Computed values

According to DFT-PBEsol, Sr2Zn2In2Cd3Ga (C2) has a volume of 23.7 Å³ per atom.